Calculated properties

Q: What does r2SCAN give for (111) cleavage through a layer of substitutional Ta on Co sites in CoSi2 (cobalt disilicide) [Fm-3m] (fluorite-type structure, 2.05 Ta per nm² or 1 per 4 primitive cells of the plane, neutral cell, cut between atomic planes 1.53 Å apart, with Si outermost on both sides)?
A: The cohesive stress at a rigid separation of 0.25 Å is 25.6 GPa, the cohesive stress at a rigid separation of 0.45 Å is 29.5 GPa, the cohesive stress at a rigid separation of 0.65 Å is 26.8 GPa, the cohesive stress at a rigid separation of 0.9 Å is 20.4 GPa, the cohesive stress at a rigid separation of 1.4 Å is 8.45 GPa and the cohesive stress at a rigid separation of 2.2 Å is 2.29 GPa.

Task: estimate the r2SCAN result for cleavage on the (100) plane of BP [F-43m] (cut between atomic planes 1.13 Å apart, with P outermost on one side and B on the other).
Answer: cohesive stress at a rigid separation of 0.15 Å 30.9 GPa, cohesive stress at a rigid separation of 0.3 Å 53.2 GPa, cohesive stress at a rigid separation of 0.45 Å 67.3 GPa, cohesive stress at a rigid separation of 0.6 Å 71.5 GPa, cohesive stress at a rigid separation of 0.8 Å 55.2 GPa and cohesive stress at a rigid separation of 1.05 Å 42.2 GPa

Q: What does r2SCAN+rVV10 give for cleavage along the (10-10) plane of SnS2 (tin disulfide) [P-3m1] (1T polytype, cut between atomic planes 1.06 Å apart, with S outermost on both sides)?
A: The cohesive stress at a rigid separation of 0.15 Å is 7.12 GPa, the cohesive stress at a rigid separation of 0.3 Å is 10.9 GPa, the cohesive stress at a rigid separation of 0.45 Å is 12.3 GPa, the cohesive stress at a rigid separation of 0.51 Å is 12.4 GPa, the cohesive stress at a rigid separation of 0.6 Å is 12.2 GPa and the cohesive stress at a rigid separation of 0.8 Å is 10.8 GPa.

Task: estimate the r2SCAN result for cleavage along the (101) plane of Ga2O3 (gallium oxide) [C2/m] (β-gallia-type structure, axes b < c < a, β = 104°, a corrugated cut whose sides interlock by 1.27 Å, with Ga outermost on both sides) (remark: this cut was chosen for its relaxed work, and a flat one may break fewer bonds).
Answer: cohesive stress at a rigid separation of 1.4 Å 18.3 GPa, cohesive stress at a rigid separation of 1.9 Å 9.11 GPa, cohesive stress at a rigid separation of 2.6 Å 2.63 GPa and cohesive stress at a rigid separation of 3.6 Å 0.48 GPa

Q: What does r2SCAN give for (100) cleavage through a layer of substitutional Ir on Ti sites in TiN (titanium nitride) [Fm-3m] (2.79 Ir per nm² or 1 per 4 primitive cells of the plane, neutral cell, cut between atomic planes 2.12 Å apart, with Ti and N outermost on both sides)?
A: The cohesive stress at a rigid separation of 2.2 Å is 2.28 GPa.

Task: estimate the r2SCAN result for cleavage along the (010) plane of TiSi2 (titanium disilicide) [Cmcm] (C49 structure, axes a < c < b, cut between atomic planes 1.57 Å apart, with Si outermost on both sides).
Answer: cohesive stress at a rigid separation of 0.15 Å 15.2 GPa, cohesive stress at a rigid separation of 0.3 Å 24.1 GPa, cohesive stress at a rigid separation of 0.45 Å 28.2 GPa, cohesive stress at a rigid separation of 0.55 Å 28.8 GPa, cohesive stress at a rigid separation of 0.6 Å 28.7 GPa and cohesive stress at a rigid separation of 0.8 Å 26.1 GPa